{"formula": "Pb₂HfNbO₆", "sg": "P4/mmm", "xc": "PBE", "remark": "doubtful: it includes the strain energy of another functional's geometry", "formation energy [eV/atom]": -2.22}
{"formula": "W4Se7Te", "sg": "P3m1", "case": "-3% biaxial strain in the (0001) plane", "xc": "PBE+D3(BJ)", "strain normal to the (0001) plane [%]": 1.228}
{"formula": "Zn₂SSe", "sg": "P3m1", "case": "biaxially strained by +1.6% in the (0001) plane", "xc": "LDA", "computed smallest direct gap [eV]": 1.499}
{"formula": "BaCaTi₂O₆", "sg": "P4/mmm", "xc": "LAK", "remark": "doubtful", "hole mass (harmonic mean over directions) [m_e]": 1.228}
{"formula": "Ga₂Al₂SnO₈", "sg": "C2/m", "case": "biaxially strained by +2% in the (001) plane", "xc": "vdW-DF2", "computed smallest direct gap [eV]": 2.601}
{"formula": "Mn₂AuAl", "sg": "Pmmm", "case": "biaxially strained by -0.75% in the (001) plane", "xc": "PBEsol", "density of states within about 0.2 eV of the Fermi level [states/eV per atom]": 0.812, "mean Fermi velocity [10⁵ m/s]": 3.048, "spin polarisation near the Fermi level [%]": -45.47, "largest spin moment on one atom [μB]": 2.881, "energy relative to the unstrained cell [meV/atom]": 1.152, "mean in-plane stress, positive in tension [GPa]": -1.601}
{"formula": "cubic SrMoO3", "sg": "Pm-3m", "xc": "LAK", "computed band gap [eV]": 0.00}
{"formula": "NaLaHfNbO₆", "sg": "F-43m", "xc": "r2SCAN", "density [g/cm³]": 6.670, "mean distance to the nearest neighbour [Å]": 2.172, "lattice constant a [Å]": 8.078, "mean distance from the Nb site to its 6 nearest neighbours [Å]": 1.995}
{"formula": "PtSeTe", "sg": "P3m1", "xc": "LDA", "volume [Å³/atom]": 21.4}
{"formula": "Ba2TiSnO6", "sg": "P4/mmm", "case": "+1% uniaxial strain along [001]", "xc": "MACE-MPA-0 (machine-learned potential)", "volume [Å³/atom]": 13.9}
{"formula": "TiZr4O10", "sg": "I4/mmm", "xc": "MACE-MPA-0 (machine-learned potential)", "formation energy [eV/atom]": -3.32}
{"formula": "MnPTe₃", "sg": "C2/m", "xc": "rev-vdW-DF2", "lattice constant a [Å]": 7.318, "lattice constant b [Å]": 11.16, "lattice constant c [Å]": 6.853, "density [g/cm³]": 5.943, "mean distance to the nearest neighbour [Å]": 2.493, "β of the conventional cell [°]": 110.6}
{"formula": "Cd7ZnSe8", "sg": "P3m1", "case": "+1.2% shear strain between [11-20] and [0001]", "xc": "r2SCAN", "electron effective mass [m_e]": 0.10}
{"formula": "Ba2TiPbO6", "sg": "Fm-3m", "xc": "revTPSS", "hole mass (harmonic mean over directions) [m_e]": 1.140}
{"formula": "MgZnSe₂", "sg": "R3m", "case": "under an applied pressure of 6 GPa", "xc": "r2SCAN", "volume [Å³/atom]": 22.4}
{"formula": "Hf₆C₅", "sg": "C2/m", "case": "biaxially strained by +2.4% in the (001) plane", "xc": "PBEsol", "lattice constant a [Å]": 5.795, "lattice constant b [Å]": 10.02, "lattice constant c [Å]": 5.616, "density [g/cm³]": 12.28, "mean distance to the nearest neighbour [Å]": 2.251, "shortest distance from Hf to its first shell of neighbours [Å]": 2.226}
{"formula": "Ba2HfSi2O8", "sg": "P4bm", "xc": "PBE", "density [g/cm³]": 5.178, "mean distance to the nearest neighbour [Å]": 1.836, "lattice constant a [Å]": 8.811, "lattice constant c [Å]": 5.265, "mean distance from the Hf site to its first shell of neighbours [Å]": 1.875}
{"formula": "Pb₂ZrTaO₆", "sg": "P4/mmm", "case": "biaxially strained by -0.75% in the (001) plane", "xc": "PBEsol", "volume [Å³/atom]": 13.6}
{"formula": "C (carbon)", "case": "two-dimensional structure, both in-plane lattice constants changed by +2.4%", "xc": "HSE06", "remark": "doubtful", "work function [eV]": 4.50}
{"formula": "NaRb₃H₄", "sg": "Pmmm", "xc": "LDA", "hole mass (harmonic mean over directions) [m_e]": 0.656}
{"formula": "Zr₃TiZn₈", "sg": "R3m", "case": "[0001] axis strained uniaxially by +1.5%", "xc": "r2SCAN", "lattice constant a [Å]": 5.127, "lattice constant c [Å]": 25.61, "density [g/cm³]": 7.216, "mean distance to the nearest neighbour [Å]": 2.711, "shortest distance from Zr to its first shell of neighbours [Å]": 2.983, "longest distance from Zr to its first shell of neighbours [Å]": 3.237}
{"formula": "LiGa₂", "sg": "Fm-3m", "xc": "RPBE", "computed band gap [eV]": 0.00}
{"formula": "BaK₂S₂", "sg": "P-3m1", "xc": "PBEsol", "static dielectric constant": 10.2}
{"formula": "Sc₂AlN₃", "sg": "P-3m1", "xc": "PW91", "bulk modulus [GPa]": 205}